Computed values

- IrMn (P4/mmm), strained +2.4% in shear between [110] and [001]: BEEF-vdW density of states within about 0.4 eV of the Fermi level 1.098 states/eV per atom, largest spin moment on one atom 2.581 μB, energy relative to the unstrained cell 4.453 meV/atom, shear stress 4.410 GPa
- BaCdZnBi2 (Cmc2_1): optB88-vdW density of states within about 0.2 eV of the Fermi level 0.263 states/eV per atom
- C4H8N2Se4 (C2/m): r2SCAN+D3(BJ) mean distance from the Se site to its first shell of neighbours 1.842 Å
- TaPt5 (P-62m), lattice fixed to that of TaAu5: vdW-DF-cx density of states within about 0.2 eV of the Fermi level 0.916 states/eV per atom
- Al2SSe2 (I4_1md): MGGAC hole mass (harmonic mean over directions) 0.630 m_e
- Rb2MnBr4 (Fmmm), +1% uniaxial deformation along [001]: SevenNet-l3i5 (machine-learned potential) volume 36.1 Å³ per atom
- Ba4CuPdSi6 (Fmm2): SevenNet-0 (machine-learned potential) bulk modulus 51 GPa
- Sc2Fe9Ga (P4/mmm): DFT-HSE06 density of states within about 0.4 eV of the Fermi level 0.441 states/eV per atom, spin polarisation near the Fermi level -43.94 %, largest spin moment on one atom 2.865 μB
- WMoSe4 (Cmm2): PBEsol+DMFT largest lasting moment of a d shell in the paramagnet 0.000 μB, largest instantaneous moment of a d shell 1.751 μB
- Pb3STe2 (Immm), +1.5% (010) biaxial strain: DFT-PBEsol (remark: doubtful) mean electron effective mass 0.13 electron masses
- TaSn2S2Se4 (C2/m): LAK density of states within about 0.2 eV of the Fermi level 0.175 states/eV per atom
- KCuGaF6 (C2): PBEsol+U net magnetic moment 0.11 μB per atom